{"compound": "F7 Lu1 Rb1 Y1", "space_group": "Amm2", "method": "r2SCAN meta-GGA", "remark": "doubtful", "directionally averaged hole effective mass (harmonic mean) [mₑ]": 6.769}